{"compound": "Pt6Sb2P", "space_group": "I4/mmm", "method": "GGA-PBE", "E_form [eV atom⁻¹]": -0.3}
{"compound": "PtBaRaTe", "space_group": "F-43m, #216", "method": "r²SCAN", "ρ_calc [g/cm3]": 8.23, "E_compound − E_competing phases [meV/atom]": 226, "cohesive energy (E_coh) [eV atom⁻¹]": 4.09}